{"formula": "unsupported 6-cation-layer (010) slab cleaved from ferroelectric o-Hf₀.₅Zr₀.₅O₂ (Pca21)", "case": "P ∥ c, alt. Hf/Zr planes, O swapped for 2 F on both sides, 1× per side per 27 Å²", "xc": "PBEsol on r2SCAN+rVV10 geometries", "remark": "not checked against measurements; the bare film is only metastable", "energy change from the bare film (per O replaced by 2 F, taking up HF and giving off H2O, negative if favorable) [eV]": -2.379}
{"formula": "unsupported (111) nanosheet comprising 5 cationic layers of orthorhombic Pbcn-ZrO₂", "case": "top and bottom surfaces each with 1 HF added per 48 Å², Miller indices of the 5.0 × 5.6 × 5.2 Å cell", "xc": "LDA on r2SCAN+rVV10 geometries", "remark": "not checked against measurements; the Pbcn crystal isn't quite a minimum; the bare film is only metastable; it may have no barrier to the lower form; only metastable", "energy change from the bare film (per HF taken up, negative if favorable) [eV]": -2.830}